According to HISS, the Al vacancy in rhombohedral AlLaO3 (R-3c, No. 167) (net magnetization 0 μB (q = -1), 1 μB (q = -2)) (remark: one charge is never the lowest (negative U)) has a configuration-coordinate difference ΔQ between the q = -1 and q = -2 equilibrium geometries of 6.94 amu^½ Å and a largest single-atom relaxation between charge states -1 and -2 of 1.05 Å. At the PBEsol level, N diffusing interstitially in zinc-blende SZn (F-43m, No. 216) (path: the lowest for long-range travel, charge -1) (remark: a rival form or path lies close; not checked against measurements) shows a lowest principal component of the activation elastic dipole tensor, transition state minus the orientation average of the ground state (positive if the crystal expands) of -3.8 eV, a middle eigenvalue of ΔP = P_saddle − ⟨P_ground state⟩, with ⟨ ⟩ the average over orientations (positive for lattice expansion) of 0.6 eV and a largest principal value of the saddle-point elastic dipole tensor relative to the orientationally averaged ground-state dipole tensor (positive for lattice expansion) of 3.9 eV. At the LC-ωPBE-D3(BJ)/SMD//B3LYP-D4 level, the aqueous cleavage of the Si-Ge bond of SiH2(GeH3)-GeH3 (a cluster model of SiGe) by OH⁻ (4 further explicit waters, etchant at 1 mol/L, associative path) (remark: this method missed its lab check; the change with temperature is unreliable; ωB97M-V's barriers for Ge and SiGe are far above those from measured etch rates) shows a log10 k (Eyring, per bond, k in s⁻¹, 80 °C, 1 M etchant) of 3.0. At the r2SCAN level, an O vacancy holding one H (charge -1; with two electrons trapped on metals) in amorphous In-Ga-Zn-O (In:Ga:Zn = 3:2:1) (remark: not checked against measurements; a learned potential made the glass; without the cell's charged background, about 0.2 eV higher per unit of positive charge; with the core hole its sign may differ; most sites may ionize in a larger cell; some sites include a lasting rearrangement of the glass; most sites are probably less stable than at charge +1) shows an initial-state O 1s core-electron binding energy shift (ΔCEBE) from the same atoms in the defect-free host, averaged over O within 4 Å of the defect, mean of 32 sites sampled of -0.04 eV, an initial-state O 1s core-level shift (CLS) in binding energy, averaged over O within a 4 Å radius of the defect versus the same atoms in the pristine host, lowest among 32 defect sites of -0.19 eV and an initial-state O 1s core-level shift (CLS) in binding energy, averaged over O within a 4 Å radius of the defect versus the same atoms in the pristine host, highest among 32 defect sites of 0.29 eV. At the r2SCAN level, N on O's site next to a vacancy of O in β-Ga2O3 (C2/m) (on the O site with 4 Ga neighbours at a mean 2.01 Å and the O site with 3 Ga neighbours at a mean 1.87 Å, net spin 1 μB at charge 0 and 0 μB at charge -1, in a metastable form at charge 0) (remark: one charge is never the lowest (negative U); such energies were too low in their lab check) shows a vertical emission energy for radiative electron capture at charge state 0 of 0.33 eV and a vertical optical ionization energy, electron to the conduction band, initial charge state -1 of 2.61 eV. At the HSE06 on r2SCAN geometries level, an O atom (bonded to 3 Ga; 3.90 Å from the defect) at interstitial H (charge +1; as a hydroxyl; nearest metals Ga at 2.5 Å, Ga at 2.6 Å, In at 2.7 Å, Ga at 3.2 Å and Ga at 3.4 Å) in amorphous indium-gallium oxide (1:5 In:Ga) (remark: such values missed their lab check; a learned potential made the glass; includes a lasting rearrangement of the glass) shows a C_Q(¹⁷O) of 3.90 MHz. At the HISS level, F on O's site in amorphous InGaZnO4 of low density (5.53 g/cm³) (at an O site originally bonded to In at 2.13 Å, In at 2.16 Å, In at 2.22 Å, In at 2.34 Å) (remark: a learned potential made the glass; not checked against measurements; one site in one model) shows a Fermi level, counted upwards from the conduction band minimum, at which the ion takes two electrons and parts into a neutral O vacancy and a distant ion (charge +1) of -0.10 eV. According to harmonic transition-state theory on RPBE//rev-vdW-DF2, the bond-breaking step CH3CH2I* → CH3CHI* + hydrogen adatom on iridium (111) with a preadsorbed CO density of 7.8 nm⁻² (surface cell area 1.03 nm²) (remark: the layer rearranges into a higher form than its reference, and a lower one may exist; the barrier may be too high, as the path starts above the reactants' lowest state; the reactant is unbound in this method, so this means little) has a log10 of the rate constant of the forward reaction in s⁻¹ at 200 °C of -9.3, a log10 of the rate constant of the forward reaction in s⁻¹ at 300 °C of -5.6 and a log10 of the rate constant of the forward reaction in s⁻¹ at 400 °C of -2.9. According to PBEsol on HSE06 geometries, an Au substitutional in C (Fd-3m, No. 227) (charge +1, spin 1, about C3v symmetry, nucleus: Au with 7 C at 1.90 to 2.52 Å, part of the defect and with the most spin) has a Voronoi spin population of the atom of 0.378 electrons. According to r2SCAN, an In atom (bonded to 5 O and 1 H; to 6 O without the defect; 1.91 Å from the defect) at an O vacancy holding two H (charge 0; as two H on metals; the missing O was bonded to 2 In and 2 Zn; nearest metals Zn at 1.8 Å, In at 2.2 Å, In at 2.4 Å, Zn at 2.6 Å and Ga at 3.3 Å) in amorphous In-Ga-Zn-O (In:Ga:Zn = 1:1:2) (remark: not checked against measurements; a learned potential made the glass; with the core hole its sign may differ) has an initial-state indium 1s core-electron binding energy minus its mean value in the film without defects of 0.45 eV and an initial-state In 1s core-level binding energy shift relative to the same atom in the defect-free structure of 0.28 eV. At the LAK on r2SCAN geometries level, a Ga atom (bonded to 5 O at 1.88 to 2.03 Å) in amorphous indium-gallium oxide (3:1 In:Ga) (pristine structure from quench run 7) (remark: such values missed their lab check; a learned potential made the glass) shows a ⁷¹Ga NMR quadrupolar coupling parameter C_Q of -20.6 MHz. According to HISS, N at an interstitial site in HfO4Zr (Pc, No. 7) (net magnetization 1 μB (q = -2), 0 μB (q = -3)) (remark: one charge is never the lowest (negative U); the same atoms are lower as another defect; such values missed their lab check) has a FWHM at 0 K of the luminescence from electron capture by a centre of charge -2 of 0.61 eV. According to LC-ωPBE-D3(BJ)/SMD//B3LYP-D4, the cleavage of the Si–O bond in Si(OH)F2-OH by aqueous HF (3 additional explicit water molecules, 1 M etchant, associative mechanism) (remark: this method missed its lab check; in ωB97M-V/SMD it lies below a neighboring minimum, so is no barrier from that side) has a G(TS2) − G(separated reactants) for H transfer at 25 °C of 10.0 kJ mol⁻¹. According to rev-vdW-DF2, the band of the Si-O stretch of OH bonded to Si (mixed with the bend of OH bonded to Si; motion of the slab's own bonds; one mode per cell) at the reacting site before the step Hf-O-H* + Ti(OMe)4 → Hf-O-Ti(OMe)3* + MeOH (earlier: HfCl4 binds at O-H and loses Cl as HCl, then H2O replaces the grafted group's Cl with OH, releasing HCl (three times)) on α-cristobalite SiO2(101) surface with 4.9 single silanol groups per nm² (cell area 1.6 nm²) has an average length of the stretching bonds of 1.628 Å. At the rev-vdW-DF2//r2SCAN+rVV10 level, the reaction Et* + H* → C2H6 (ligand's removal by adsorbed hydrogen; following C2H6 → Et* + H*) on bare Pt(111) (1.07 nm² cell) (remark: not checked against measurements; its electronic state is in doubt) shows a ΔE to the non-interacting products (reaction energy) of 0.43 eV, a reaction energy with products still adsorbed of 0.15 eV and an energy required to desorb the gaseous product of 0.28 eV. At the HISS level, substitutional Mn on the Y site in cubic O3Y2 (Ia-3, No. 206) (6-fold O-coordinated Y site, mean distance 2.28 Å, total magnetic moment 4 μB for q = +2 and 3 μB for q = +1) (remark: the same atoms are lower as another defect; such values missed their lab check) shows a ΔE_rel at q = +2, initial geometry q = +1 of 1.23 eV, a mean number of phonons emitted (Huang–Rhys factor) on relaxing in charge state +2 from the charge +1 geometry of 33, an effective phonon energy ħΩ in charge state +2, along the +2/+1 configuration coordinate of 32 meV, a ΔE_rel at q = +1, initial geometry q = +2 of 1.39 eV, a mean number of phonons emitted (Huang–Rhys factor) on relaxing in charge state +1 from the charge +2 geometry of 36 and an effective phonon energy ħΩ in charge state +1, along the +2/+1 configuration coordinate of 35 meV.